DFT results

hydroxylated α-Al2O3(0001), with 15.3 bridging OH per nm², C atom (bonded to 3 C; 3.8 Å above the adsorbate-free surface's top heavy atom) of intact adsorbed Mg(EtCp)2, coverage 0.73 per nm² by r2SCAN+rVV10 (remark: partly dissociated, with a bond stretched by over 18%) => shortest C-C bond distance 1.40 Å, longest C–C bond 1.50 Å
F-43m 3C-SiC with 1.56% Tl occupancy of the Si site (7.6×10²⁰ cm⁻³), regularly spaced neutral dopants, constrained to the pristine r2SCAN cell, no SO coupling by r²SCAN (remark: not checked against measurements) => theoretical undoped host band gap 1.720 eV
cobalt (P6$_3$/mmc, No. 194), step edge parallel to [$\bar{1}$2$\bar{1}$0] (vicinal tilt toward (0001)) between (10$\bar{1}$1) terraces, one-layer step derived from non-reconstructed vicinal (30$\bar{3}$4), 14.5 Å terraces capped by a narrowly spaced plane pair, second most energetically favorable edge termination at the PBEsol level, its lowest-coordination site being Co with 7 nearest neighbors by RPBE on rescaled PBEsol geometries (remark: such dipoles came out smaller than the few measured ones) => step dipole per period along the edge (positive values lower the work function) 0.097 D
H transfer from the CH$_3$CH(CH$_2$)CH$_3$ ligand of adsorbed Ru(CH$_3$CH(CH$_2$)CH$_3$)Cl$_3$ to the Al/Ru-terminated RuAl(110) surface, giving Ru(CH$_3$C(CH$_2$)CH$_3$)Cl$_3$* + H* by RPBE//rev-vdW-DF2 (remark: this method puts whole depositions too far uphill) => reaction energy E$_{rxn}$, non-interacting separate adsorbates 0.12 eV